DFT results

lithium beryllium aluminum fluoride Li3Be2Al2F13 [P312]; r2SCAN meta-GGA; V/N: 11.1 A^3/atom
LiMn2Br2Cl4 [P1]; r2SCAN+rVV10; mass per unit volume: 3.38 g cm⁻³; cohesive energy per atom: 3.37 eV per atom
BaFe2OSe2 [Pmmn]; r2SCAN+rVV10; magnetic moment per atom: 0.00 μ_B/atom
lithium thallium copper sulfide LiTlCu2S2 [P4/nmm]; r2SCAN meta-GGA; calculated electronic band gap: 0.89 eV
francium sodium lutetium chloride Fr2NaLuCl6 [Fm-3m]; G₀W₀@r2SCAN (with r2SCAN's spin-orbit coupling added); calculated G0W0+SOC direct band gap: 8.20 eV; calculated offset of the smallest direct gap above the band gap in G0W0 with SOC: 0.00 eV
Cs2Al2Sb2O7 [P-3m1]; HSE06 hybrid DFT; calculated electronic band gap: 4.41 eV
cesium thallium iron fluoride Cs2TlFeF6 [Fm-3m]; r2SCAN+U; mass per unit volume: 5.41 g cm⁻³; E_compound − E_competing phases: -18 meV atom⁻¹
cobalt oxide Co19O20 [P1]; r2SCAN+U; mass per unit volume: 5.06 g cm⁻³; E_compound − E_competing phases: 67 meV atom⁻¹